Calculated properties

wurtzite GaN in P63mc, As on N's site next to Cd on Ga's site, charge 0, spin 1/2, about Cs symmetry, nucleus: Ga with 3 N at 1.92 to 1.94 Å and 1 As at 2.27 Å, 2.27 Å from the atom with the most spin, mean of 2 alike; PBEsol on HSE06 geometries (remark: the isotropic part lacks core polarization); isotropic ⁶⁹Ga hyperfine coupling a -32.0 MHz; axial ⁶⁹Ga hyperfine coupling b (A∥ = a + 2b) 2.21 MHz
beta-Ga2O3 in C2/m, Hf on Ga's site next to Mg on Ga's site, charge +1, spin 1/2, on the Ga site with 6 O at a mean 2.00 Å and the Ga site with 6 O at a mean 2.00 Å, about C1 symmetry, nucleus: Ga with 6 O at 1.93 to 2.09 Å, 2.09 Å from the atom with the most spin; DFT-HSE06 (remark: the isotropic part lacks core polarization); isotropic ⁶⁹Ga hyperfine coupling a -41.4 MHz; axial ⁶⁹Ga hyperfine coupling b (A∥ = a + 2b) -0.36 MHz